First-principles data

Q: What does DFT (r2SCAN) give for K2BaPtO4 (I-4m2, no. 119) (-1% biaxial strain in the (001) plane)?
A: The lattice strain Δd/d0 of the (001) planes is 0.713 %.

Q: What does DFT (r2SCAN) give for Pb3CdSSe3 (P4mm, no. 99) (-0.5% biaxial strain in the (001) plane)?
A: The lattice strain Δd/d0 of the (001) planes is 0.157 %.

Q: What does DFT-PBEsol give for MnFe2PtNi2 (P4mm, no. 99) (+2% biaxial strain in the (001) plane) (remark: doubtful)?
A: The lattice strain Δd/d0 of the (001) planes is -2.253 %.

Q: What does DFT (r2SCAN) give for TiNbN2 (P4/mmm, no. 123) (+1.6% biaxial strain in the (001) plane)?
A: The lattice strain Δd/d0 of the (001) planes is -0.618 %.